Calculated properties

1. BaScCuSe3 (Cmcm, orthorhombic): DFT (PBEsol) (remark: doubtful) total (electronic + ionic) dielectric constant 20
2. chalcopyrite ZnSiP2 (I-42d), -3% uniaxial strain along [110], other dimensions held: DFT (PBEsol) (remark: doubtful) total (electronic + ionic) dielectric constant 12 [measured: unstrained ZnSiP2 (I-42d): static permittivity 11.2]
3. SrCdF4 (I4_1/a, tetragonal): DFT (PBEsol) total (electronic + ionic) dielectric constant 11
4. NaLiCuPS4 (I-4, tetragonal), -0.8% biaxial strain in the (001) plane: DFT (PBEsol) total (electronic + ionic) dielectric constant 9
5. ordered In0.75Ga0.25S (Pm, monoclinic): DFT (PBEsol) total (electronic + ionic) dielectric constant 18
6. LiAg2Al3O6 (C2/m, monoclinic), on the lattice of LiAg2Ga3O6: DFT (PBEsol) total (electronic + ionic) dielectric constant 11
7. Ca5As8 (C2/m, monoclinic): DFT (PBEsol) (remark: doubtful) total (electronic + ionic) dielectric constant 21
8. SrO2 (Cmcm), -3% uniaxial strain along [100], other dimensions held: DFT (PBEsol) total (electronic + ionic) dielectric constant 7